Q: What does SOGGA give for C$_{18}$H$_{12}$AgS$_{12}$ (P-1) (remark: doubtful: it includes the strain energy of another functional's geometry)?
A: The ΔE$_{f}$ is 0.1 eV/atom.

Q: What does PET-OMat-S (machine-learned potential) give for AgBr3 (R-3m)?
A: The average volume per atom is 33 Å³/atom.